Compound  Theory  Result
O on Al(111) under -4.8% strain  HSE06 (VASP, free layers: 3, k points: 16, layers: 7)  ΔE$_{ads}$(O, 1/2 → 1 ML) -4.53 eV
substitutional S on Si site 1 (3 Ge and 1 Si neighbors) in layer 3 of the a-Ti$_{0.33}$(Si,Ge)0.67/Si$_{0.5}$Ge$_{0.5}$ interface (sample 4)  HSE06 + SOC  energy change on segregation from the bulk -1.46 eV; electron Schottky barrier shift Δφ$_{Bn}$ -0.645 eV
O* on the Rh(111)-supported Co monolayer with -4% applied strain  r2SCAN (our DFT code, free layers: 2, k points: 16, layers: 4)  O chemisorption energy at 1/4 ML -2.93 eV
Si diffusion step in model A of non-crystalline SiO$_2$ (O-Si⁴⁺-O route around site 40, Si-O-Si bridges at 128° and 128°)  r2SCAN (CP2K, relaxed, arrangements: 8, force limit: 0.025)  formation energy referenced to the atom in crystalline Si 4.86 eV